Simulation summary

r2SCAN+rVV10 gives orthorhombic Al<sub>3</sub>NiRu<sub>2</sub> (space group Pmmm) (+2.25% [100] uniaxial strain) a calculated band gap of 0.00 eV.

HSE06@PBE predicts that tetragonal SnCdO<sub>2</sub> (space group P4mm) has a calculated band gap of 1.12 eV.

HSE06 gives Ba3ZrTi2O9 (space group Pmm2) (+1% uniaxial strain along [001]) a calculated band gap of 3.64 eV.

GW (G0W0 from PBE) gives trigonal Al<sub>2</sub>InSb<sub>3</sub> (space group P3m1) a calculated band gap of 1.24 eV.

optB88-vdW gives trigonal WZrNa<sub>2</sub>Cl<sub>6</sub> (space group P-3m1) a calculated band gap of 0.34 eV.

PBEsol predicts that hexagonal La<sub>8</sub>Te (space group P-62m) (shear strain of +1.5% between the [11-20] and [1-100] directions) has a calculated band gap of 0.00 eV.

r2SCAN+D3(BJ) gives orthorhombic AlB<sub>3</sub>N<sub>4</sub> (space group Imm2) a calculated band gap of 2.95 eV.

HSE06@PBE gives monoclinic SnSi<sub>5</sub>C<sub>6</sub> (space group Cm) a calculated band gap of 1.78 eV.

PBE gives olivine FeLiPO<sub>4</sub> (+1.6% (100) biaxial strain) (remark: not the ground state) a calculated band gap of 0.34 eV.

r²SCAN gives MgLuIn3Tl3 (space group P-4m2) (+1% biaxial strain in the (001) plane, other dimensions held) a calculated band gap of 0.00 eV.

PBEsol+D3 predicts that rhombohedral ordered Ge<sub>1.5</sub>Si<sub>1.5</sub>N<sub>4</sub> (space group R3) (-1.2% (0001) biaxial strain) has a calculated band gap of 3.01 eV.

PBE0@PBE predicts that BaSO4 (space group F-43m) has a calculated band gap of 7.02 eV.